DFT results

formula, space group, case, method, remark, result, experiment
SnGeO₄, Pnc2, under biaxial strain of -3% in the (001) plane, PBEsol, doubtful, reciprocal of the direction-averaged inverse hole effective mass 3.305 m₀, -
BaCaTi₂O₆, P4mm, cell parameters taken from BaSrTi₂O₆, PBEsol+U, doubtful, reciprocal of the direction-averaged inverse hole effective mass 1.496 m₀, -
B₆N₅P, P6̄2m, external pressure of 4.5 GPa, rev-vdW-DF2, -, a-axis length 4.549 Å; cell length c 6.092 Å; calculated density 2.522 g/cc; average nearest-neighbour interatomic distance 1.491 Å; shortest N–neighbor distance in the first coordination shell 1.417 Å; first-shell N bond distance (max.) 1.520 Å, -
AlSb, P4/nmm, -, rev-vdW-DF2, doubtful, N(E) within ~0.2 eV of E_F 0.552 states/eV per atom; Fermi-surface average of v_F 8.261 10⁵ m/s, -
Ga₃P₂As, P3m1, -, PBEsol, -, ΔE_f -0.37 eV atom⁻¹, -
ScMg₃, Pm3̄m, cell parameters taken from ScIn₃, AM05, -, Voigt-Reuss-Hill Poisson ratio ν_VRH 0.339, -
YFe₃, R3̄m, under biaxial strain of -2.4% in the (0001) plane, PBE, -, a-axis length 4.968 Å; cell length c 24.65 Å; calculated density 7.274 g/cc; average nearest-neighbour interatomic distance 2.564 Å; shortest Fe–neighbor distance in the first coordination shell 2.445 Å; first-shell Fe bond distance (max.) 2.548 Å, "unstrained YFe3 (PuNi3 type, R-3m): a = 5.133, c = 24.6 Å"
PbI₂, -, two-dimensional crystal, vdW-DF-cx, -, EA 3.44 eV, -
In₄N₂PSb, Cm, under biaxial strain of +1% in the (001) plane, LDA, -, "N(E) within ~0.2 eV of E_F 0.219 states/eV per atom; total energy per atom referenced to zero strain 1.125 meV/atom; average in-plane normal stress (+ tensile, − compressive) 0.899 GPa", -
CsSnBrI2 perovskite, P4/mmm, -, PET-MAD-S 1.6 (machine-learned potential), -, bulk modulus B 17 GPa, -
Sn₂WMoS₈, Pmm2, under biaxial strain of -1.5% in the (100) plane, r2SCAN+rVV10, -, calculated band gap E_g 0.00 eV, -
hexagonal-diamond Ge, -, -, r²SCAN, doubtful: so small a gap may close between the k-points, calculated band gap E_g 0.09 eV, -